When a surface O atom (bonded to H and Zn, and to Al of the adsorbate; 0.7 Å above the adsorbate-free surface's top heavy atom) beside reacted AlEt3 (split into C4H10Al (on O) and C2H5 (on Zn)) on hydroxylated wz-ZnO(0001) (5.6 μ-OH nm⁻²) (coverage 0.92 per nm²) is calculated with r2SCAN ΔSCF on r2SCAN+rVV10 geometries (remark: its lab check passed, but had no case like this; the slab has an unscreened polarization field; other products may be lower), the final-state (screening) contribution to the O 1s binding energy shift from the substrate line is 1.49 eV. When an O atom (bonded to 1 Al at 1.81 Å, 1 Ga at 1.97 Å and 1 In at 2.15 Å; 5.0 Å from the defect's centre; 0.2 Å into the amorphous Al2O3 from the interface) at an O vacancy (charge +2; at the interface) in a stack of Al₂O₃/cation-terminated In₀.₅Ga₀.₅As(001) is calculated with PBEsol ΔSCF on HSE06 geometries (remark: atoms' shifts narrowly missed their lab check; one small model of the interface; the alloy is an ordered stand-in), the contribution of final-state screening to the oxygen 1s XPS shift compared with the same atom without the defect is -0.17 eV.